Calculated properties

compound  case  theory  remark  result
hydrolysis of the Ti–O bond in the TiO2 cluster model TiF3-OTi(OH)3 by H2O in aqueous solution  3 further explicit waters, in pure water, hydrolysis  ωB97M-V/SMD//B3LYP-D4  this method missed its lab check; the metal has fewer neighbors than in many solids, so may react far more easily than its film; the metal may hold too few waters; ωB97M-V's barriers on metals are below measured ones; forms with a further bridge, which can be much lower, were left out  activation free energy at 25 °C (largest rise from the reactants or any earlier minimum) 48.5 kJ/mol; log₁₀(k_TST/s⁻¹) per bond (pure H₂O, 25 °C) 4.3
dangling bond of Si3≡Si• type near the Si(001)/Al2O3 interface  0.5 Å into the Si from interface 2, the lower (001) face of Si against Al2O3, total charge 0, reaction: Si-F + H2O → Si-OH + HF  HISS  one path at one site in one model; an end point may not be fully relaxed; more than one step, with one saddle converged; not checked against measurements  forward activation energy 1.55 eV